gaseous Zr(CH2tBu)Cl3, name: trichloro(neopentyl)zirconium by binary-encounter-Bethe (BEB) theory on G0W0 levels//ωB97X-D3(BJ) (remark: not checked against measurements) → maximum total electron ionization cross section σ_max 29.0 Å², electron energy at which the ionization cross section peaks 71 eV
pristine Mo(110), band of the C-C stretch of CH bonded to two C and Mo (mixed with the C-C stretch of CH bonded to two C and two Mo; bend of CH bonded to two C and two Mo; one mode per cell) at the reacting site after the step RuCp2 → Ru(C5H5)* + C5H5*, in-plane cell area of 1.1 nm² by r2SCAN+rVV10 (remark: the product may have lower forms) → mean length of the bonds involved in the stretch 1.438 angstrom, Cartesian force constant of the bonded pair projected onto the bond axis 24.1 eV/Å², relative contribution of the named vibration to the band 25 %
B replacing Si at the coincidence heterointerface of CoSi(001) in the B20 structure and the N-terminated (111) face of TiN, one impurity atom per 1.15 nm², near-coincidence match of 6:15 surface cells, in-plane rotation 0°, misfit accommodated by straining TiN 1.5% and -2.4% by r2SCAN (remark: this method missed its lab check; an idealized interface, with no sites tried inside the TiN; r2SCAN probably overstates its magnetism; may not be fully relaxed; the host has moments that may be an artifact; the interface was relaxed in a higher electronic state) → Rice-Wang strengthening energy per solute atom (positive = strengthening, negative = embrittling), solute remaining on the TiN surface -0.49 eV, solute-induced change in the work of separation per unit area, with the solute left on the TiN fracture surface -0.07 J/m^2
water-mediated scission of the Si–O bond in the silicon model cluster SiH(SiH3)2–OH in the aqueous phase, 3 additional explicit water molecules, pure water, associative mechanism by LC-ωPBE-D3(BJ)/SMD//B3LYP-D4 (remark: this method missed its lab check; the change with temperature is unreliable) → log10 of the pseudo-first-order Eyring rate constant per bond in s⁻¹ at 80 °C in pure water -3.0, log10 of the pseudo-first-order Eyring rate constant per bond in s⁻¹ at 160 °C in pure water -1.8
gas-phase dissociation Se(NEt2)(OH) → Se(OH) + NEt2 by ωB97M-V//ωB97X-D3(BJ) (remark: not checked against measurements) → D_0 2.18 eV
thermal atomic layer deposition of NiSi on NiSi(010) (Ni/Si-terminated, axes b < a < c), first dose Ni(CO)4, second dose Si2H6, doses: 10 Pa for 2 s then 100 Pa for 10 s, with 5 s purges by a mean-field microkinetic model on optB88-vdW//rev-vdW-DF2 (worse than guessing on published processes) (remark: this model missed its lab check; growth from the precursor alone may be false; the model has no sink for the precursor's carbon, so any that stays limits growth; saturation is unsure, as dense layers rebuild the surface; unlimited, CVD-like growth from an endless supply of gas, off the film's composition, with solid C favoured; the amount may depend on the film's assumed reach) → net Ni growth per cycle at 100 °C 64 atoms/nm², net Si growth per cycle at 100 °C 130 atoms/nm²
interstitial H in amorphous In-Ga-Mg oxide (In:Ga:Mg = 1:1:1) by HISS (remark: a learned potential made the glass; not checked against measurements) → std. dev. over sites of the lowest single-hop barrier for the proton to move to another O, charge +1 0.32 eV
theta-aluminium oxide, oxygen-site nitrogen (N_O), at the O site with 3 Al neighbors (average distance 1.79 Å), spin moment 0 μB in the +1 charge state and 1 μB in the 0 charge state by HISS + one-dimensional multiphonon theory with HSE06 coupling (remark: a lower electronic state was found; from an extrapolated curve; such values missed their lab check badly, and real capture can be far faster) → direct multiphonon electron capture cross-section at 300 K, charge state +1 1.2e-14 cm²
monoclinic zirconium oxide (P21/c), zirconium-site yttrium complexed with oxygen-site carbon (Y_Zr–C_O), most stable geometry for each charge state by r2SCAN (remark: the supercell may bias an open shell's anisotropy; not checked against measurements) → strain derivative of the formation energy in charge state 0 under tensile biaxial strain in the (001) plane -224 meV/%, slope of defect formation energy vs. axial tensile strain, uniaxial stress in the [100] direction, q = 0 -107 meV/%
bare Ti(0001) surface, C atom (in C3H7O; bonded to 3 H and C; one of 2 alike) of reacted iPrOH (split into C3H7O (on Ti) and H (on Ti)), 0.84 nm⁻² coverage by PBEsol ΔSCF on r2SCAN+rVV10 geometries (remark: its lab check passed, but had no case like this; other products may be lower) → E_B(C 1s) (E_F = 0, calibrated to one experimental line) 284.99 eV
Si (silicon), substitutional zirconium impurity (Zr_Si), charge-neutral defect, Zr displaced from the lattice site after relaxation by r2SCAN + T-matrix (remark: not checked against measurements) → first (lowest) phonon-scattering resonance frequency, from phase shifts, whether sharp or broad 2.4 THz
GaP (gallium(III) phosphide), phosphorus-site tellurium complexed with phosphorus-site oxygen (Te_P–O_P), charge +1, spin 1/2, about C1 symmetry, nucleus: Ga with 3 P at 2.36 to 2.37 Å, with the most spin by r2SCAN on HSE06 geometries (remark: this charge is never the stable one) → net unpaired spin inside the atomic Voronoi polyhedron 0.381 electrons